scalar-relativistic MP2 gives a neutral Lu atom interacting with a neutral Hg atom in vacuum (lowest electronic state found, head-on collision, vs. center-of-mass energy) (remark: not checked against measurements) a closest-approach distance at 1 eV of 2.319 angstrom, a closest-approach distance at 3 eV of 2.109 angstrom, a closest-approach distance at 10 eV of 1.825 angstrom, a closest-approach distance at 30 eV of 1.544 angstrom, a closest-approach distance at 100 eV of 1.249 angstrom and a closest-approach distance at 300 eV of 1.004 angstrom.